Computed values

hydroxylated α-Al2O3(0001) surface bearing 15.3 bridging OH per nm², reaction O-H* + Sn(iPr)(NMe2)3 → O-Sn(iPr)(NMe2)2* + HNMe2 (first ligand exchange), calculated in a cell of 1.37 square nanometers; HSE06-D3(BJ)//r²SCAN+rVV10 (remark: not checked against measurements); adsorption energy before reaction (negative if bound) -1.41 eV; reaction energy (from the separated reactants to the separated products) -1.36 eV; reaction energy (from the separated reactants to the separated products, at the best site found) -1.55 eV; reaction energy (from the separated reactants to the adsorbed products, before desorption) -0.68 eV
decomposition of surface-bound CH3N(CH3)CH2CH(O)N(CH3)CH3 to surface-bound CH3N(CH3)CH(O)CHN(CH3)CH3 and hydrogen adatom on Co(0001); optB88-vdW//rev-vdW-DF2 (remark: the same calculation in rev-vdW-DF2 missed its lab check); activation barrier from the adsorbed reactant 1.19 eV
bare tetragonal SrTiO3(001), TiO2-ended, ordered monolayer of the sulfonic acid C6H6O3S (R-SO3H → RSO3* + H*, R = phenyl, H* on a surface anion), 2.2 molecules per nm², 2 per cell; r²SCAN+rVV10 on rev-vdW-DF2 geometries (remark: this kind of calculation missed its lab check; such changes were mostly too negative); change in work function on coating (the step in the vacuum level, with no band bending) 0.64 eV
amorphous multicomponent oxide with In, Ga and Zn cations in a mole ratio of 1:3:2, O atom (neighbours Ga at 1.85 Å (which has 4 O), Ga at 1.89 Å (4 O), Ga at 1.98 Å (5 O), In at 2.49 Å (6 O); 2.43 Å from the defect) at an O vacancy (charge +2; the missing O was bonded to 1 In, 2 Ga and 1 Zn; nearest metals In at 2.0 Å, Ga at 2.3 Å, Zn at 2.4 Å, Ga at 2.4 Å and In at 2.7 Å), 1 eV smearing, energy calibration from the experimental ZnO peak position; r²SCAN with half a core hole (remark: not checked against measurements; a learned potential made the glass; includes a lasting rearrangement of the glass); peak cross-section of the O K-edge absorption (1st of 3 peaks) 1.19 Mb; peak cross-section of the O K-edge absorption (2nd of 3 peaks) 1.19 Mb; peak cross-section of the O K-edge absorption (3rd of 3 peaks) 0.85 Mb
uncoated AlN(10-10) substrate, ordered monolayer of the sulfonic acid C8H18O3S (R-SO3H → RSO3* + H*, R = octyl, H* on a surface anion), coverage 2.59 molecules nm⁻², 2 per surface cell; rev-vdW-DF2 (remark: not checked against measurements); reaction energy per molecule (from the uncoated surface and the gas, negative if favourable) -5.46 eV; reaction energy per area (from the uncoated surface and the gas, negative if favourable) -14.1 eV/nm²
tungsten disilicide (I4/mmm), C11b-type structure, tensile axis [111], uniaxial stress state; r2SCAN (remark: past the first instability in r2SCAN); distance between the Si-Si neighbours that the load stretches most (at 19.7% tensile strain) 3.214 Å; distance between the Si-Si neighbours that the load stretches most (at 20% tensile strain) 3.204 Å
0°-aligned MgBr2-on-ZrSe2 heterobilayer with AbC-BcA stacking order, sites labeled bottom to top, uppercase for anions and lowercase for cations, strained to the same lattice parameter; rev-vdW-DF2 (remark: not checked against measurements; sensitive to the choice of valence shells); energy relative to AbC AbC stacking 12.67 meV per unit cell; interlayer spacing between the facing atomic planes 3.245 Å
hydroxylated α-cristobalite SiO2(101) (single silanols, 4.9 OH/nm²), band of the O-H stretch of weakly hydrogen-bonded OH bonded to Si (the lower in wavenumber of 2 such; 4 modes per cell) at the reacting site before the step O-H* + HfCp2Cl2 → O-Hf(C5H5)2Cl* + HCl, cell covering 1.6 square nanometres; rev-vdW-DF2 (remark: not checked against measurements); infrared intensity (per cell, field normal to the surface) 66 km/mol